r2SCAN predicts that Zn-on-Si substitutional defect near the amorphous SiO2/amorphous InGaZnO4 heterointerface (4-coordinated site (all O) in amorphous SiO2, 0.8 Å away from interface 2) (remark: one site in one model; a metastable level in HSE06; includes a wider rearrangement of the stack; not converged with the cell's size; the same calculation in HSE06 missed its lab check) has a (-1/-2) charge transition level above the a-InGaZnO4 VBM of 0.95 eV.